Calculated properties

When AlBN2 (Pc, No. 7) is calculated with r2SCAN+rVV10, the calculated band gap is 3.2 eV. When InSc5 (P-62m, No. 189) is calculated with DFT (r2SCAN), the calculated band gap is 0.0 eV. When P2Pd2Ta (P-3m1, No. 164) (on the lattice of ZrPd2P2) is calculated with HISS, the calculated band gap is 0.0 eV. We ran DD-r2SCANH on PoSe2 (C2/m, No. 12) and found that its calculated band gap is 0.9 eV.